rock-salt NpS | LDA (VWN) | net magnetization 1.86 μB per atom
trigonal Fe₆CN₂ (P-31m, trigonal), under 15 GPa pressure | PBEsol | net magnetization 0.87 μB per atom
cubic BaCuTiH₆ (F-43m, cubic), [111] axis strained uniaxially by +0.5% | PBEsol (remark: doubtful: the cells may differ in a second way, such as a distortion that only some of them made, so their differences needn't come from the stated change) | net magnetization 0.11 μB per atom
orthorhombic Mo₂TiVSe₈ (Pmm2, orthorhombic) | r2SCAN | net magnetization 0.07 μB per atom
tetragonal CrHg₃ (I4/mmm, tetragonal) | mBEEF (remark: not the ground state) | net magnetization 0.00 μB per atom
RhCo7 (P-6m2), +2.4% biaxial strain in the (11-20) plane, other dimensions held | HSE06 | net magnetization 1.81 μB per atom
L12 Ni3Fe (Pm-3m) | r²SCAN+rVV10 | net magnetization 1.32 μB per atom [experiment: saturation moment per atom = 1.22 μB (single crystal, 300 K, atomically ordered, volume magnetization)]
V4FeS4 (I4/m) | PBEsol | net magnetization 0.21 μB per atom
monoclinic MnTiVO₄ (Cm, monoclinic) | N12 (remark: not the ground state) | net magnetization 0.88 μB per atom
HfTa2VO8 (C222) | SCAN | net magnetization 0.23 μB per atom
cubic ZnCuAl₄O₈ (F-43m, cubic), under 2 GPa pressure | PBEsol | net magnetization 0.07 μB per atom
tetragonal SrMn₃O₄ (P4/mmm, tetragonal), cell parameters taken from SrCu₃O₄ | r2SCAN (remark: doubtful) | net magnetization 1.38 μB per atom
rhombohedral Mg₂MnBr₆ (R-3, rhombohedral) | HLE17 | net magnetization 0.56 μB per atom
Tl2MnF4 (I4/mmm) | PBEsol+U | net magnetization 0.71 μB per atom
hexagonal Mn3Sn (P63/mmc) | r²SCAN+rVV10 | net magnetization 2.76 μB per atom
tetragonal Ca₂CrO₃Br (P4/nmm, tetragonal) | LDA (remark: not the ground state) | net magnetization 0.43 μB per atom
EuPtAl2 (Cmcm) | r2SCAN | net magnetization 1.79 μB per atom
Sr3Cu2Fe2O5S2 (I4/mmm), +2% biaxial strain in the (001) plane | OFR2 | net magnetization 0.60 μB per atom
TlTiSe2 (C2/c) | Hartree-Fock | net magnetization 0.25 μB per atom
tetragonal Fe₄CoNi₁₅ (P4/mmm, tetragonal), [110] axis strained uniaxially by -3% | PBEsol (remark: doubtful) | net magnetization 1.12 μB per atom
trigonal HfMoVS₆ (P312, trigonal) | vdW-DF-C09 | net magnetization 0.00 μB per atom
trigonal RePtS₃Se (P3m1, trigonal) | r²SCAN+rVV10 | net magnetization 0.15 μB per atom
tetragonal ScIrCo₂ (P4/mmm, tetragonal), cell parameters taken from ScIrRh₂ | LDA | net magnetization 0.69 μB per atom
monoclinic FePd₂Co₂Pt₄ (Cm, monoclinic), cell parameters taken from FeCu₂Co₂Pt₄ | r2SCAN | net magnetization 1.02 μB per atom
monoclinic Ru₄Rh₃Co (Pm, monoclinic), -0.8% (001) biaxial strain | PBEsol | net magnetization 0.21 μB per atom
orthorhombic CuF₂ (Cmce, orthorhombic), cell parameters taken from AuF₂ | optB88-vdW (remark: doubtful: the run may have ended in a false, metastable or unconverged electronic or spin state) | net magnetization 0.00 μB per atom
cubic Rb₂UBr₆ (Fm-3m, cubic) | HLE17 | net magnetization 0.22 μB per atom
tetragonal spinel ZnV₂O₄, +3% (100) biaxial strain | BEEF-vdW | net magnetization 0.00 μB per atom
tetragonal Fe₃TlCd₂ (P4/mmm, tetragonal) | HSE06 | net magnetization 1.43 μB per atom
hexagonal MnAl₂Ga (P6₃/mmc, hexagonal), moments alternating up-down-up-down | r2SCAN | net magnetization 0.00 μB per atom
trigonal RbCoO₆Cl (P312, trigonal) | r2SCAN | net magnetization 0.11 μB per atom
Mn2Ti2CSi2 (I4/mmm), on the lattice of Mn2Zr2CSi2 | r2SCAN | net magnetization 0.88 μB per atom